- [Hf(C4H3O6)(OH)(H2O)4] dissolved in water, square antiprismatic, singlet, ligand bound by 1 alcohol O and 2 carboxyl O, protonated at alcohol O; ligand, in any protonation state: L-tartrate: ωB97M-V/SMD//B3LYP-D4 with 12 explicit outer waters total IAO charge of the explicit outer hydration shell -0.03 e
- [Al(C3H7NO2)(OH)(H2O)4]2+ in water, octahedral, singlet, ligand bound by 1 carboxyl O, protonated at amine N; ligand, in any protonation state: L-alaninate: ωB97M-V/SMD//B3LYP-D4 with 12 explicit outer waters total IAO charge of the explicit outer hydration shell 0.46 e